Simulation summary

Q: What does DFT (r2SCAN) give for MgTi<sub>2</sub>Zr<sub>3</sub> in P4/mmm, No. 123?
A: The quadrupole coupling size (Ti) is 2.57 MHz and the highest NQR line (Ti) is 0.550 MHz.